Computed values

With HISS, we obtain for Ta_i in wurtzite GaN (net spin 1 μB at charge +2 and 0 μB at charge +1, in a metastable form at charge +2) (remark: the same atoms are lower as another defect; this method missed its lab check) a double donor level (2+/+) above Ev of 2.36 eV and a double donor level (2+/+) below Ec of 1.70 eV.

With HISS, we obtain for Ru_Cd in zinc-blende CdTe (net spin 4 μB at charge 0 and 3 μB at charge -1) (remark: this method missed its lab check) an acceptor level (0/-) above Ev of 1.32 eV and an acceptor level (0/-) below Ec of 0.53 eV.

With HSE, we obtain for F_As in Al2SbAs [P-4m2, no. 115] (an ordered alloy) (remark: spin-orbit coupling matters here, and is left out) a transition level (2+/0) above Ev of 0.41 eV and a transition level (2+/0) below Ec of 0.93 eV.

Calculations on Ca_Be in wurtzite BeO with r2SCAN with HSE06 band edges (remark: the carriers may be the host's own; the host's gap may be too narrow; the carriers probably lie mostly on the host's atoms) yield a transition level (0/2-) above Ev of 9.05 eV and a transition level (0/2-) below Ec of 0.52 eV.

Calculations on Rh on Al's site in Ga7AlAs8 [F-43m] (an ordered alloy) with r2SCAN with HSE06 band edges (remark: spin-orbit coupling matters here, and is left out; less sure for a partly filled d or f shell; a charge may not be stable) yield a double acceptor level (-/2-) above Ev of 1.39 eV and a double acceptor level (-/2-) below Ec of 0.09 eV.

Calculations on Na on Zr's site in HfZrO4 [Cmmm] with DD-RSH-CAM yield a donor level (+/0) above Ev of 1.58 eV.

Calculations on Ag_i in rutile MgF2 [P42/mnm, no. 136] with DD-RSH-CAM (remark: a lower state may be missing; less sure for a partly filled d or f shell; the carriers may be the host's own; a charge may not be stable; the host's gap may be too wide; the guest may have taken a host atom's site; this method missed its lab check) yield a triple donor level (3+/2+) above Ev of 2.09 eV and a triple donor level (3+/2+) below Ec of 12.13 eV.

With HSE, we obtain for Ti_Zr-V_O in monoclinic ZrO2 (in its lowest form at each charge) (remark: not checked against measurements) a donor level (+/0) above Ev of 4.19 eV, a pressure dependence of the (+1/0) level above EV, d(ET − EV)/dP of -4 meV/GPa and a ∂(E_CBM − ε(+1/0))/∂P of 0 meV/GPa.

With DD-r2SCAN, we obtain for Bi_Zn in B4 ZnO (net spin 1 μB at charge +2 and 0 μB at charge +1) a double donor level (2+/+) above Ev of 0.81 eV and a double donor level (2+/+) below Ec of 2.54 eV.

With r2SCAN with HSE06 band edges + a polaron self-interaction correction, we obtain for Cd on Al's site in YAl3N4 [Cm] (an ordered alloy, on the 2a site with 4 N neighbours at a mean 1.96 Å) (remark: may be too deep; the host's gap may be too narrow; this method missed its lab check) an acceptor level (0/-) above Ev of 0.76 eV and an acceptor level (0/-) below Ec of 2.95 eV.

With r2SCAN with HSE06 band edges, we obtain for Pt_i in WO3 [P21/c, no. 14] (remark: a lower state may be missing; spin-orbit coupling matters here, and is left out; less sure for a partly filled d or f shell; an unsure finite-size correction; the carriers may be the host's own; a charge may not be stable; the host's gap is unsure) a transition level (6+/5+) above Ev of 0.46 eV, a transition level (6+/5+) below Ec of 2.65 eV, a transition level (5+/4+) above Ev of 0.51 eV and a transition level (5+/4+) below Ec of 2.59 eV.

Calculations on Pt_Ti in tetragonal BaTiO3 [P4mm, no. 99] with DD-RSH-CAM (remark: the perfect host is probably unstable at 0 K; spin-orbit coupling matters here, and is left out; less sure for a partly filled d or f shell) yield a donor level (+/0) above Ev of 1.04 eV and a donor level (+/0) below Ec of 3.28 eV.

With HSE06 + a hydrogenic model with r2SCAN's band mass, we obtain for Sc_Zn in MgZnO2 [Pmc21, no. 26] (an ordered alloy) (remark: less sure for a partly filled d or f shell; the host's gap may be too narrow; this method missed its lab check) a donor level (+/0) above Ev of 3.78 eV and a donor level (+/0) below Ec of 0.08 eV.

Calculations on Ag_Ge in rutile GeO2 [P42/mnm, no. 136] (net spin 1 μB at charge 0 and 2 μB at charge -1) with r²SCAN (remark: this method missed its lab check) yield an acceptor level (0/-) above Ev of 0.88 eV and an acceptor level (0/-) below Ec of 1.63 eV.

Calculations on Si_Al-H_i in α-Al2O3 [R-3c, no. 167] (net spin 1 μB at charge -1 and 0 μB at charge -2, in a metastable form at charge -2) with HSE yield a double acceptor level (-/2-) above Ev of 7.14 eV and a double acceptor level (-/2-) below Ec of 0.98 eV.

Calculations on Au_Mo in free-standing monolayer 2H-MoS2 with rev-vdW-DF2 (remark: such values missed their lab check) yield a double donor level (2+/+) above Ev of -0.67 eV, a donor level (+/0) above Ev of 0.43 eV and a donor level (+/0) below Ec of 1.30 eV.